Simulation summary

## ZrHBr3 at Al-terminated ZrAl3(110) (D0₂₃ phase)
rev-vdW-DF2 results
minimum bond length from adsorbed-species zirconium to surface aluminum: 2.96 Å
shortest bond from adsorbate Zr to surface Zr: 2.99 Å
minimum bond length from adsorbed-species bromine to surface aluminum: 2.55 Å
minimum bond length from adsorbed-species hydrogen to surface aluminum: 1.74 Å
maximum Zr-Br bond length within the adsorbate: 2.73 Å
internal Zr-H bond length of the adsorbate: 2.00 Å